Simulation summary

formula, space group, case, method, remark, result
Fe4Pt3Pd2, C2/m, "(001) slab, 15.3 Å thick layer", vdW-DF-C09, doubtful: it includes the strain energy of another functional's geometry, surface energy 2.8 J/m²
Co2FeSi, Pm-3m, -, DFT (PBEsol), -, volume per atom 11 Å³/atom
HfTi2C2N, I4mm, "(110) surface, 4.4 Å film", r2SCAN+SOC, -, E_vac − E_F 3.0 eV
HfTi3Mn2, P4/mmm, -, DFT (PBEsol), -, softest optical mode frequency at q = 0 (negative if unstable) 48.84 cm⁻¹